Calculated properties

- a bilayer of ZrSSe (S-Zr-Se from the bottom) on SnS2 in AbC AbC stacking, sites lettered from the bottom, anions in capitals, strained to a common lattice: r2SCAN+rVV10 (remark: not checked against measurements) valence band maximum at the Γ point with respect to the top-surface vacuum level -6.169 eV, contribution of layer 1 from the bottom to the valence band maximum 0.00 %, contribution of layer 2 from the bottom to the valence band maximum 100 %, CBM at M vs. vacuum (top surface) -5.361 eV, share of the CBM partial charge density in layer 1 from the bottom 43 %, share of the CBM partial charge density in layer 2 from the bottom 57 %
- a bilayer of GaSe-type Ga2SSe (Se-Ga-Ga-S from the bottom) on GaS in AbbA CaaC stacking, sites lettered from the bottom, anions in capitals, strained to a common lattice: r2SCAN+rVV10 (remark: not checked against measurements) VBM energy at 0.17 of the way from Γ to K, with the vacuum level above the slab set to zero -6.216 eV, contribution of layer 1 from the bottom to the valence band maximum 39 %, contribution of layer 2 from the bottom to the valence band maximum 61 %, CBM at M vs. vacuum (top surface) -4.011 eV, share of the CBM partial charge density in layer 1 from the bottom 86 %, share of the CBM partial charge density in layer 2 from the bottom 14 %
- a bilayer of α-In2Se3-type In2Te3 (fourfold side up) on α-In2Se3-type In2Te3 (fourfold side down) in AbBcA BcAaB stacking, sites lettered from the bottom, anions in capitals: optB86b-vdW (remark: not checked against measurements; a layer's own planes slip at some shifts, so it may keep its form only by symmetry) VBM energy with the top-side vacuum level set to zero -4.676 eV, E_CBM − E_vac (top side) -4.323 eV
- bilayer of H-MoSeTe (Te-Mo-Se from the bottom) on H-MoSeTe (Se-Mo-Te from the bottom) in AbA BcB stacking, stacking notation starts at the bottom, capitals mark anions: optB86b-vdW (remark: not checked against measurements) VBM energy with the top-side vacuum level set to zero -5.663 eV, E_CBM − E_vac (top side) -4.509 eV